Sr-doped m-Hf₀.₅Zr₀.₅O₂ (P21/c), 3.12 cat% Sr, with 1.56% compensating O vacancies (zero pressure, one Zr₁₆Hf₁₅SrO₆₃ SQS) was studied in r²SCAN+rVV10 (remark: not checked against measurements), where its energy relative to the polar orthorhombic Pca2_1 phase equals -25.2 meV per formula unit.
tetragonal (P42/nmc) HfO2 with Nd on 12.5% of the cation sites and compensating vacancies on 3.12% of the O sites (stress-free, one quasi-random Hf28Nd4O62 cell) was studied in HSE06 on r²SCAN+rVV10 geometries (remark: the same calculation in r2SCAN+rVV10 missed its lab check; the polar phase is strongly distorted; the tetragonal cell is distorted, and is tetragonal only on average), where its energy relative to the polar orthorhombic Pca2_1 phase equals -8.9 meV per formula unit.
non-polar orthorhombic (Pbcn) ZrO2 with In on 6.25% of the cation sites and Ta on 6.25% of the cation sites (stress-free, one quasi-random Zr28In2Ta2O64 cell) was studied in PBEsol (remark: not checked against measurements), where its energy relative to the polar orthorhombic Pca2_1 phase equals 82.7 meV per formula unit.
Within r²SCAN+rVV10, monoclinic P21/c HfO₂ co-doped with La (12.5%) and Mo (6.25%) on the cation sublattice (zero pressure, one Hf₂₆La₄Mo₂O₆₄ SQS) (remark: not checked against measurements; the monoclinic phase is strongly distorted) is found to have an energy relative to the polar orthorhombic Pca2_1 phase of -19.9 meV per formula unit.
Within LDA, Sn:ZrO₂ in the antipolar Pbca phase, 12.5 cation% Sn (zero pressure, one Zr₂₈Sn₄O₆₄ SQS) (remark: not checked against measurements) is found to have an energy relative to the polar orthorhombic Pca2_1 phase of -11.7 meV per formula unit.
antipolar orthorhombic (Pbca) Hf0.5Zr0.5O2 with Al on 12.5% of the cation sites, Si on 6.25% of the cation sites and compensating vacancies on 3.12% of the O sites (stress-free, one quasi-random Hf13Zr13Al4Si2O62 cell) was studied in r²SCAN+rVV10 (remark: not checked against measurements; the polar phase is strongly distorted), where its energy relative to the polar orthorhombic Pca2_1 phase equals -19.9 meV per formula unit.
Within r²SCAN+rVV10, antipolar orthorhombic (Pbca) HfO2 with In on 12.5% of the cation sites and Nb on 12.5% of the cation sites (stress-free, one quasi-random Hf24In4Nb4O64 cell) (remark: not checked against measurements) is found to have an energy relative to the polar orthorhombic Pca2_1 phase of -16.4 meV per formula unit.
Within LDA, Zr-doped m-HfO₂ (P21/c), 50 cat% Zr (zero pressure, one Hf₁₆Zr₁₆O₆₄ SQS) (remark: not checked against measurements) is found to have an energy relative to the polar orthorhombic Pca2_1 phase of -44.2 meV per formula unit.
Within HSE06 on r²SCAN+rVV10 geometries, antipolar orthorhombic (Pbca) HfO2 with Ti on 3.12% of the cation sites (stress-free, one quasi-random Hf31TiO64 cell) (remark: not checked against measurements) is found to have an energy relative to the polar orthorhombic Pca2_1 phase of -12.0 meV per formula unit.
Within HSE06 on r²SCAN+rVV10 geometries, tetragonal (P42/nmc) Hf₀.₅Zr₀.₅O₂ doped with Ge on 6.25% of the cation sites, plus uncompensated vacancies on 1.56% of the O sites (zero pressure, one Hf₁₅Zr₁₅Ge₂O₆₃ SQS) (remark: the same calculation in r2SCAN+rVV10 missed its lab check; the tetragonal cell is distorted, and is tetragonal only on average) is found to have an energy relative to the polar orthorhombic Pca2_1 phase of 2.6 meV per formula unit.
Within HSE06 on r²SCAN+rVV10 geometries, antipolar orthorhombic (Pbca) HfO2 with Ga on 12.5% of the cation sites and Nb on 12.5% of the cation sites (stress-free, one quasi-random Hf24Ga4Nb4O64 cell) (remark: not checked against measurements) is found to have an energy relative to the polar orthorhombic Pca2_1 phase of 26.7 meV per formula unit.
Within HSE06 on r²SCAN+rVV10 geometries, tetragonal ZrO₂:Ti (P42/nmc, Ti at 3.12% of cations) (zero pressure, one Zr₃₁TiO₆₄ SQS) (remark: the same calculation in r2SCAN+rVV10 missed its lab check) is found to have an energy relative to the polar orthorhombic Pca2_1 phase of 24.8 meV per formula unit.
HfO₂ in the orthorhombic Pbcn structure with 3.12% Sn substitution on the cation sublattice (zero pressure, one Hf₃₁SnO₆₄ SQS) was studied in r²SCAN+rVV10 (remark: not checked against measurements), where its energy relative to the polar orthorhombic Pca2_1 phase equals 53.9 meV per formula unit.
monoclinic (P21/c) HfO2 with Ti on 18.8% of the cation sites (stress-free, one quasi-random Hf26Ti6O64 cell) was studied in HSE06 on r²SCAN+rVV10 geometries (remark: not checked against measurements), where its energy relative to the polar orthorhombic Pca2_1 phase equals -84.1 meV per formula unit.
Within r²SCAN+rVV10, antipolar orthorhombic (Pbca) ZrO2 with Y on 6.25% of the cation sites and compensating vacancies on 1.56% of the O sites, with the dopants filling adjacent cation planes in turn, normal to the polar phase's b axis (fully relaxed Zr₃₀Y₂O₆₃ supercell) (remark: not checked against measurements) is found to have an energy relative to the polar orthorhombic Pca2_1 phase of -10.9 meV per formula unit.
Within r²SCAN+rVV10, tetragonal (P42/nmc) HfO₂ doped with Ta on 12.5% of the cation sites and charge-compensating vacancies on 3.12% of the cation sites (zero pressure, one Hf₂₇Ta₄O₆₄ SQS) (remark: this method missed its lab check; the tetragonal cell is distorted, and is tetragonal only on average) is found to have an energy relative to the polar orthorhombic Pca2_1 phase of 48.4 meV per formula unit.